uncovered (100) face of Si0.5Ge0.5, reconstructed into asymmetric dimers with primitive (2×2) periodicity, intact adsorbed MeOH, coverage 0.82 per nm² | r²SCAN on r²SCAN+rVV10 geometries (remark: one random arrangement of the alloy) | shift of the vacuum level by the adsorbate (relative to the adsorbate-free surface): -0.61 eV
α-cristobalite SiO2(101) slab with single (Q3) silanols at a coverage of 4.9 nm⁻², intact adsorbed AlMeCl2, coverage 0.61 per nm² | r²SCAN on r²SCAN+rVV10 geometries | shift of the vacuum level by the adsorbate (relative to the adsorbate-free surface): 0.29 eV
hydroxylated (001) surface of monoclinic HfO2 with 7.6 bridging OH groups per nm², adsorbed product of the step O-H* + Hf(NMe2)4 → O-Hf(NMe2)3* + HNMe2, coverage 0.95 per nm² | r²SCAN on r²SCAN+rVV10 geometries (remark: the product may have lower forms) | shift of the vacuum level by the adsorbate (relative to the adsorbate-free surface): -0.42 eV
β-Si3N4(0001) slab terminated by 6.0 NH2 and 6.0 NH per square nanometer of surface, reacted hexafluoroacetylacetone (enol) (split into C5HF6O2 (with no bond to the surface) and H (on N)), coverage 0.67 per nm² | r²SCAN on r²SCAN+rVV10 geometries (remark: other products may be lower) | shift of the vacuum level by the adsorbate (relative to the adsorbate-free surface): 1.23 eV